According to PBEsol, the (100) surface of In2GaP3 in I-4m2 (8.1 Å film) has a theoretical smallest direct gap of 1.283 eV. At the PBE level, a neutral oxygen vacancy ($\mathrm{V_{O}}$) in tetragonal CaSc$_{2}$CO$_{2}$ in I4/mmm (30-atom supercell, elemental reference states) shows a formation energy of 6.2 eV.